Computed values

harmonic transition-state theory on r²SCAN+rVV10//rev-vdW-DF2 predicts that the dissociation of adsorbed SiH3CH3 to adsorbed SiH2CH3 and H on Sc/Si-terminated ScSi(010) (unit cell with c < a < b) (remark: the same calculation in rev-vdW-DF2 missed its lab check on barriers; the program warned about an electronic state) has a base-10 logarithm of the per-site reverse rate constant in s⁻¹ at 300 °C and unit coverages of 9.5.
harmonic transition-state theory on RPBE//rev-vdW-DF2 predicts that the surface reaction SiHF3* → SiF3* + H* on the Si-terminated PtSi(011) surface (axes b < a < c) has a base-10 logarithm of the per-site reverse rate constant in s⁻¹ at 300 °C and unit coverages of -0.5 and a log10 of the reactive sticking coefficient at 300 °C of -7.9.
harmonic transition-state theory on rev-vdW-DF2 predicts that H2(ads) → 2 H(ads) on mixed-terminated (Al/Rh) RhAl(110) (remark: this method missed its lab check on barriers; it probably has a faster way to split) has a base-10 logarithm of the per-site reverse rate constant in s⁻¹ at 300 °C and unit coverages of 8.9 and a log10 of the reactive sticking coefficient at 300 °C of 0.0.
harmonic transition-state theory on optB88-vdW//rev-vdW-DF2 gives the formation of Ni(TMEDA)Cl* and AlCl4* from Ni(TMEDA)Cl2* and AlCl3* over Al/Ni-terminated NiAl(110) (tmeda: tetramethylethylenediamine) (remark: the same calculation in rev-vdW-DF2 missed its lab check on barriers; the path may rise further; only an estimate, as no saddle converged; further bonds break past the saddle) a base-10 logarithm of the per-site reverse rate constant in s⁻¹ at 300 °C and unit coverages of 3.9.